With r2SCAN meta-GGA, we obtain for Ca replacing Cu (Ca_Cu) in černýite (CdCu₂S₄Sn) (1 of 8 replaced) a substitution energy of -2.08 eV.
With r2SCAN+D3(BJ), we obtain for Cl replacing Se (Cl_Se) (site 3 of 3) in Sb₄Se₃ in C2/m (1 of 18 replaced) a substitution energy of -0.10 eV.
Calculations on Ag substituting for Zn in SrZn2 in P6/mmm (1 in 24) with WC (remark: doubtful: it includes the strain energy of another functional's geometry) yield a substitution energy of -0.21 eV.
Calculations on Sb replacing Pb (Sb_Pb) (9-fold site) in FPb₃Sr₅ in Fmmm (1 of 12 replaced) with HSE06 hybrid DFT yield a substitution energy of -1.48 eV.
With DFT-LDA, we obtain for Pb replacing Li (Pb_Li) (site 2 of 2) in CaF₈HfLi₂ in I4̄ (1 of 4 replaced) (remark: doubtful: it includes the strain energy of another functional's geometry) a substitution energy of 6.05 eV.
Calculations on Pb replacing Pt (Pb_Pt) in L12 FePt₃ (1 of 24 replaced) with r2SCAN+rVV10 (remark: not the ground state; doubtful: it includes the strain energy of another functional's geometry) yield a substitution energy of 1.28 eV.
Calculations on Ge replacing Al (Ge_Al) in cubic Al₃Ti (1 of 24 replaced) with DFT-LDA (remark: doubtful: it includes the strain energy of another functional's geometry) yield a substitution energy of 0.53 eV.
With r2SCAN meta-GGA, we obtain for Zr replacing Sc (Zr_Sc) in Al₈NiSc₂ in P4/mmm (1 of 8 replaced) a substitution energy of -0.10 eV.
Calculations on P replacing As (P_As) in As₂Na₂Ra in I4/mmm (1 of 18 replaced) with TM (remark: doubtful: it includes the strain energy of another functional's geometry) yield a substitution energy of 0.20 eV.
Calculations on Na replacing Li (Na_Li) in LiNbO₂ in P6₃/mmc (1 of 8 replaced) with HSE06 hybrid DFT (remark: doubtful: it includes the strain energy of another functional's geometry) yield a substitution energy of 1.04 eV.
Calculations on Cl replacing O (Cl_O) (next to 1 Ga and 1 Si) in CTGS (Ca₃Ga₃O₁₄Si₂Ta) (1 of 28 replaced) with r2SCAN meta-GGA yield a substitution energy of 5.16 eV.
Calculations on Sn replacing Al (Sn_Al) (site 3 of 3) in ordered In₀.₅Ga₀.₁₂₅Al₀.₃₇₅N in P3m1 (1 of 9 replaced) with r2SCAN-L yield a substitution energy of 3.48 eV.
Calculations on Ba replacing Sr (Ba_Sr) (site 1 of 2) in α-O₃SiSr (1 of 6 replaced) with WC (remark: doubtful: it includes the strain energy of another functional's geometry) yield a substitution energy of 0.26 eV.
Calculations on Fe replacing Ru (Fe_Ru) in Co₃Cu₂RuTi₆ in P4mm (1 of 4 replaced) with DFT (PBEsol) yield a substitution energy of 0.47 eV.
With BLYP, we obtain for Hg replacing In (Hg_In) in InIr₄Ti₃ in P4/mmm (1 of 4 replaced) (remark: doubtful: it includes the strain energy of another functional's geometry) a substitution energy of 0.46 eV.
With r2SCAN+SOC, we obtain for Al replacing Ga (Al_Ga) in GaGeSnY₂ in P2₁/m (1 of 6 replaced) (remark: doubtful: it includes the strain energy of another functional's geometry) a substitution energy of 0.40 eV.
With HSE06 hybrid DFT, we obtain for Hf replacing Ta (Hf_Ta) (11-fold site) in BRuTa in Pmma (1 of 12 replaced) (remark: doubtful: the cell isn't fully relaxed) a substitution energy of -0.99 eV.
Calculations on Al replacing Pd (Al_Pd) in PdTa in P4/nmm (1 of 16 replaced) with DFT (PBEsol) yield a substitution energy of 0.52 eV.
With HSE06 hybrid DFT, we obtain for Al replacing Zn (Al_Zn) in BaGa₂MgZn₂ in P3̄m1 (1 of 18 replaced) a substitution energy of 0.05 eV.
With HSE06 hybrid DFT, we obtain for Ru substituting for Ir in IrGaAl4 in Fddd (1 in 4) a substitution energy of 1.28 eV.
With HSE06 hybrid DFT, we obtain for Re replacing Sr (Re_Sr) in CuO₃Sr₂ in Immm (1 of 10 replaced) (remark: doubtful: the reference from which the result counts may be unsound) a substitution energy of 2.29 eV.
With PET-OMat-S (machine-learned potential), we obtain for Nb replacing Hf (Nb_Hf) (8-fold site) in Ge₃Hf₅ in P6₃/mcm (1 of 20 replaced) a substitution energy of 0.04 eV.
With HSE06 hybrid DFT, we obtain for Ge replacing In (Ge_In) in Bi₂Cu₂InO₄Se₂ in I4/mmm (1 of 4 replaced) (remark: doubtful: it includes the strain energy of another functional's geometry) a substitution energy of 0.62 eV.
With PET-OMat-S (machine-learned potential), we obtain for vanadium replacing Ti in Al₂Cu₂NiPtTi₂ in P4̄m2 (1 of 8 replaced) a substitution energy of 1.06 eV.
Calculations on Rh replacing Ir (Rh_Ir) in Ir₃Y₂Zn in R3̄m (1 of 12 replaced) with DFT (PBEsol) yield a substitution energy of -0.06 eV.
Calculations on Cr replacing Fe (Cr_Fe) in Br₄FeLi₂ in Cmmm (1 of 4 replaced) with HSE06 hybrid DFT yield a substitution energy of -0.35 eV.
With DFT-LDA, we obtain for P substituting for Te (site 1 of 2) in Sc4AsTe3 in I4/mmm (1 in 12) (remark: doubtful: it includes the strain energy of another functional's geometry) a substitution energy of -0.69 eV.
Calculations on Al substituting for Sn (6-fold site) in PdNiAu2Sn4 in P2/m (1 in 16) with AM05 (remark: doubtful: it includes the strain energy of another functional's geometry) yield a substitution energy of -0.22 eV.
With DFT (PBEsol), we obtain for In replacing Al (In_Al) (7-fold site) in Al₇La₃Mg₂ in R3̄m (1 of 28 replaced) a substitution energy of 0.00 eV.
Calculations on Bi replacing Sn (Bi_Sn) (site 1 of 3) in Ag₃Ba₂MgSn₄ in C222 (1 of 12 replaced) with DFT (PBEsol) yield a substitution energy of 0.09 eV.
With r2SCAN meta-GGA, we obtain for Si replacing Al (Si_Al) in full-Heusler AlCo₂Fe (1 of 8 replaced) a substitution energy of -0.40 eV.
Calculations on Ca replacing Ga (Ca_Ga) (4-fold site) in beta-Ga₂O₃ (1 of 12 replaced) with MS1 (remark: doubtful: it includes the strain energy of another functional's geometry) yield a substitution energy of 1.08 eV.